DFT results

r2SCAN+rVV10 run on C6H10N8O5 (No. 2) finished: mean electron mass = 8.90 electron masses
r2SCAN run on Sr3AgAl4 (Pmmn) finished: elastic constant (C44) = 1.0 GPa, elastic constant (C55) = 25.5 GPa, elastic constant (C66) = 19.7 GPa
r2SCAN+U run on Mg2FeNbO6 (No. 146) finished: theoretical least direct gap = 3.03 eV
r2SCAN run on LaMnAgGe2 (No. 119) finished: volume = 20.4 Å³ per atom
r2SCAN run on Cu5ZnO8 (F-43m) finished: field gradient Vzz (Zn) = 1.24 ×10²¹ V/m², field gradient's asymmetry (Zn) = 0.00, quadrupole coupling size (Zn) = 3.67 MHz, highest NQR line (Zn) = 1.10 MHz
HSE06 run on Pd3Pb2Se2 (No. 166) finished: theoretical band gap with spin-orbit coupling = 0.00 eV
r2SCAN run on YAu4ZnAl2 (No. 166) finished: volume = 18.2 Å³ per atom
r2SCAN run on BiSc4N2S (P-6m2) finished: colour CIELAB (L*) = 76, colour CIELAB (a*) = 3, colour CIELAB (b*) = 17, colour CIELAB (C*) = 17